Calculations on an oxygen–lanthanum defect pair (O(i)–La(Al)) in alpha-Al2O3 (space group R-3c, No. 167) (lowest formation energy configuration for each q) with r2SCAN (remark: not checked against measurements) yield a transition level (-2/0) above E_v of 3.43 eV, a rate of change with pressure of E_T − E_V for the (0/-2) level of 7 meV/GPa and a pressure dependence of the (0/-2) level depth below E_C, d(E_C − E_T)/dP of 43 meV/GPa.